Computed values

1. spinel mercury chromite: DFT-r2SCAN shear modulus 51 GPa, Young's modulus 140 GPa
2. BiCl2F (Pnma): r²SCAN+D4 density 5.53 g/cm³, energy above competing phases 15 meV/atom